DFT results

DFT-PBEsol gives ordered AlP$_{0.75}$As$_{0.25}$ (space group Cm, monoclinic) a mean high-frequency relative permittivity of 8.598 and a direction-averaged n(0) of 2.932. DFT-PBEsol predicts that SrCaGaTaO6 (space group I-4) has a mean high-frequency relative permittivity of 4.574, a direction-averaged n(0) of 2.139 and a birefringence (n$_{e}$ − n$_{o}$) of 0.028. DFT-PBEsol predicts that ordered Ba$_{0.5}$Sr$_{0.5}$Te (space group P4/mmm, tetragonal) has a mean high-frequency relative permittivity of 6.312 and a direction-averaged n(0) of 2.512. PBE+U gives CaZnC$_{2}$O$_{6}$ (space group R-3, rhombohedral) a mean high-frequency relative permittivity of 3.026, a direction-averaged n(0) of 1.740 and a birefringence (n$_{e}$ − n$_{o}$) of -0.219. Experimentally, it has a refractive index of 1.55 (minrecordite, at 589 nm, along c). DFT-PBE gives TiGe$_{2}$O$_{6}$ (space group C2, monoclinic) a mean high-frequency relative permittivity of 3.201 and a direction-averaged n(0) of 1.789. DFT-PBEsol predicts that GaAlO$_{3}$ (space group R32, rhombohedral) has a mean high-frequency relative permittivity of 3.773, a direction-averaged n(0) of 1.942 and a birefringence (n$_{e}$ − n$_{o}$) of -0.026. DFT-PBEsol gives Hf5ZrN8 (space group I-4) a mean high-frequency relative permittivity of 6.729 and a direction-averaged n(0) of 2.594. DFT-PBE predicts that LiF (space group Fm-3m) has a mean high-frequency relative permittivity of 2.054, a direction-averaged n(0) of 1.433 and a birefringence (n$_{e}$ − n$_{o}$) of 0.000. In the lab, LiF (Fm-3m) shows an electronic permittivity of 1.92 (rock salt) and a refractive index of 1.392 (single crystal, average index). DFT-PBEsol predicts that GaIn2B5N8 (space group Pm) (remark: doubtful) has a mean high-frequency relative permittivity of 6.305 and a direction-averaged n(0) of 2.511. DFT-PBE predicts that K$_{3}$AgCr$_{2}$O$_{8}$ (space group P-3m1, trigonal) has a mean high-frequency relative permittivity of 3.568, a direction-averaged n(0) of 1.889 and a birefringence (n$_{e}$ − n$_{o}$) of -0.075. DFT-PBE predicts that Cu$_{3}$BrI$_{2}$ (space group Imm2, orthorhombic) (remark: doubtful) has a mean high-frequency relative permittivity of 6.269 and a direction-averaged n(0) of 2.504. DFT-PBEsol predicts that sodium tantalate (space group R3c, rhombohedral) has a mean high-frequency relative permittivity of 5.274, a direction-averaged n(0) of 2.297 and a birefringence (n$_{e}$ − n$_{o}$) of 0.016. DFT-PBE predicts that ordered Al$_{1.5}$In$_{0.5}$O$_{3}$ (space group R3, rhombohedral) has a mean high-frequency relative permittivity of 3.708, a direction-averaged n(0) of 1.926 and a birefringence (n$_{e}$ − n$_{o}$) of -0.026. DFT-PBEsol gives ordered Al$_{0.25}$Ga$_{0.75}$P (space group P-43m, cubic) a mean high-frequency relative permittivity of 10.02, a direction-averaged n(0) of 3.165 and a birefringence (n$_{e}$ − n$_{o}$) of 0.000. DFT-PBEsol predicts that ordered Si$_{0.5}$Ge$_{0.5}$O$_{2}$ (space group I4$_{1}$md, tetragonal) has a mean high-frequency relative permittivity of 3.873, a direction-averaged n(0) of 1.968 and a birefringence (n$_{e}$ − n$_{o}$) of 0.069. DFT-PBEsol predicts that Cs$_{2}$AgInBrCl$_{5}$ (space group I4mm, tetragonal) (remark: doubtful) has a mean high-frequency relative permittivity of 4.174. DFT-PBEsol gives rock-salt RbH (space group Fm-3m) a mean high-frequency relative permittivity of 2.955. PBE+D3(BJ) gives ordered SbCl$_{1.5}$I$_{1.5}$ (space group P31m, trigonal) a mean high-frequency relative permittivity of 5.810, a direction-averaged n(0) of 2.410 and a birefringence (n$_{e}$ − n$_{o}$) of -0.469. DFT-PBE predicts that ZnAlInSe$_{4}$ (space group I-4, tetragonal) has a mean high-frequency relative permittivity of 7.118 and a direction-averaged n(0) of 2.668. DFT-PBE predicts that Rb$_{4}$F$_{2}$BrCl (space group P4/m, tetragonal) has a mean high-frequency relative permittivity of 2.353. DFT-PBEsol gives ordered ScTa$_{0.5}$Nb$_{0.5}$O$_{4}$ (space group Immm, orthorhombic) a mean high-frequency relative permittivity of 5.590 and a direction-averaged n(0) of 2.364. DFT-PBEsol gives ordered ScAl$_{0.5}$In$_{0.5}$O$_{3}$ (space group R3, rhombohedral) a mean high-frequency relative permittivity of 4.474, a direction-averaged n(0) of 2.115 and a birefringence (n$_{e}$ − n$_{o}$) of -0.059. DFT-PBEsol predicts that K2TaNbO6 (space group P4/mmm) has a mean high-frequency relative permittivity of 5.997 and a direction-averaged n(0) of 2.449. In the lab, KTa0.5Nb0.5O3 (alloy) shows a refractive index of 2.275 (film, at 488 nm). DFT-PBEsol predicts that ordered Cd$_{0.25}$Mg$_{0.5}$Zn$_{0.25}$S$_{0.5}$Se$_{0.5}$ (space group Cmm2, orthorhombic) has a mean high-frequency relative permittivity of 5.512 and a direction-averaged n(0) of 2.348. r2SCAN+D3(BJ) predicts that Sc3InGa2N6 (space group R3) has a mean high-frequency relative permittivity of 6.165 and a direction-averaged n(0) of 2.483. DFT-PBEsol predicts that ordered Zn$_{2}$Sn$_{0.5}$Si$_{0.5}$O$_{4}$ (space group F-43m, cubic) has a mean high-frequency relative permittivity of 4.628, a direction-averaged n(0) of 2.151 and a birefringence (n$_{e}$ − n$_{o}$) of 0.000. DFT-PBE predicts that ordered Mg$_{0.5}$Zn$_{0.5}$Se$_{0.25}$Te$_{0.75}$ (space group Pmm2, orthorhombic) (remark: doubtful) has a mean high-frequency relative permittivity of 6.888. DFT-PBEsol predicts that ordered Ba$_{0.5}$Sr$_{0.5}$TiO$_{3}$ (space group Fm-3m, cubic) has a mean high-frequency relative permittivity of 6.579, a direction-averaged n(0) of 2.565 and a birefringence (n$_{e}$ − n$_{o}$) of 0.000. In the lab, Ba0.5Sr0.5TiO3 (alloy, Pm-3m) shows an electronic permittivity of 5.48 (298 K, square of refractive index, film deposited at 50% OMR, refractive index squared) and a refractive index of 2.37 (film, at 600 nm, 298 K). DFT-PBE gives ordered Mg$_{0.5}$Zn$_{0.5}$O (space group P4/mmm, tetragonal) a mean high-frequency relative permittivity of 4.309 and a direction-averaged n(0) of 2.076. DFT-PBE predicts that S1 Se1 Te4 Zn6 (space group #21) (remark: doubtful) has a mean high-frequency relative permittivity of 8.485 and a direction-averaged n(0) of 2.913. PBE+D3(BJ) predicts that SnPtS$_{3}$Se (space group Pm, monoclinic) (remark: doubtful) has a mean high-frequency relative permittivity of 13.73 and a direction-averaged n(0) of 3.706. DFT-PBEsol gives K4Br3Cl (space group Im-3m) a mean high-frequency relative permittivity of 2.898, a direction-averaged n(0) of 1.702 and a birefringence (n$_{e}$ − n$_{o}$) of 0.000.